Simulation summary

SnNa2K3P3 [Cmce] | r²SCAN+rVV10 | shear modulus 14.9 GPa | Young's modulus (Y) 37.4 GPa | Poisson coefficient 0.26 | crystallographic density Dx 2.55 g/cm3 | modulus of hydrostatic compression 25.9 GPa | elastic anisotropy index Aᵁ 0.47
Cr8GaZn3S16 [R3m] | DFT (r2SCAN) | ħω_p 1.58 eV | rms band velocity at the Fermi level 2.65 ×10⁵ m/s | λ × ρ0 55.8 ×10⁻¹⁶ Ω m² | lowest plasma frequency ωp 1.31 eV | max. plasma freq. 1.70 eV | ρ0λ along the best axis 50.7 ×10⁻¹⁶ Ω m²
AcSbO2Se [Cmcm] | DFT (r2SCAN) | electron effective mass along c 0.34 m₀ | conduction-band effective mass along a 0.44 m₀ | electron effective mass along b 2.1 m₀
In2CsCl3 [Pmc2_1] | r²SCAN+rVV10 | calculated Eg^dir 2.41 eV
MnTaB4 [P6/mmm] | DFT (r2SCAN) | electric field gradient Vzz at Ta 10.9 ×10²¹ V/m² | Ta quadrupolar asymmetry parameter ηQ 0.00 | abs(CQ) for Ta 832 MHz | position of the highest-frequency peak in the tantalum NQR spectrum 178 MHz | electric field gradient Vzz at Mn 2.02 ×10²¹ V/m² | Mn quadrupolar asymmetry parameter ηQ 0.00
Fe3Al2Si [P63/mmc] | DFT (r2SCAN) | L* 77 | a* value 0.00 | b* (CIELAB color) -2 | CIE 1976 a,b chroma 2
Pt5CaSi2 [Immm] | DFT (r2SCAN) | Fermi-level DOS including spin-orbit effects 0.32 per eV per atom | cohesive energy with SOC 5.50 eV per atom
Bi2InCs2 [C2/m] | r²SCAN+rVV10 | average volume of cesium atoms by Bader partitioning 40.9 Å^3 | average volume of indium atoms by Bader partitioning 31.4 Å^3 | average volume of bismuth atoms by Bader partitioning 48.9 Å^3
NiMnLaGe2 [I-4m2] | DFT (r2SCAN) | magnetic ordering (Curie) temperature 522 K | magnetic transition temperature (MFA) 658 K | Weiss temperature 658 K | bandwidth of spin-wave excitations 122 meV
MoZrCa2O6 [P-1] | hybrid DFT (HSE06) | calculated Eg^dir 1.37 eV
VCoO3 [P-1] | r²SCAN+U | spacing between the uppermost valence band and the next one of like spin 0.10 eV
SrPtIn3 [I4mm] | DFT (r2SCAN) | Sr-4d N(EF) per eV per Sr atom 0.40 | Pt-5d N(EF) per eV per Pt atom 0.26 | In-5s N(EF) per eV per In atom 0.055 | In-5p N(EF) per eV per In atom 0.38